According to r²SCAN+rVV10, Ba2ThCd2Sb4 in C2/m has a VB1–VB2 splitting of 0.31 eV.

At the r²SCAN+rVV10 level, Cu2WS4 in P-42m shows a VB1–VB2 splitting of 0.00 eV.

At the r²SCAN+rVV10 level, C13H19N3O5 in P21 shows a VB1–VB2 splitting of 0.11 eV.

According to DFT-r2SCAN, KDyMo2O8 in Pbcn has a VB1–VB2 splitting of 0.00 eV.